In5Sn (space group No. 155), V_In[0] center (next to 9 In and 3 Sn), 24-atom cell by PBEsol -> average outward relaxation of the first-neighbor shell around the defect -0.067 Å, greatest distance moved by any host atom 0.138 Å
Pb5SnS5Se (space group No. 6), Se_S[0] center (site 5 of 5), 24-atom cell by r2SCAN -> average outward relaxation of the first-neighbor shell around the defect 0.047 Å, greatest distance moved by any host atom 0.096 Å
MgPtPdAg (space group No. 47), V_Pt[0] center, 32-atom cell by r2SCAN -> average outward relaxation of the first-neighbor shell around the defect -0.006 Å, greatest distance moved by any host atom 0.070 Å
YScGa2N4 (space group No. 10), V_Sc[0] center, 32-atom cell by r2SCAN -> average outward relaxation of the first-neighbor shell around the defect 0.153 Å, greatest distance moved by any host atom 0.345 Å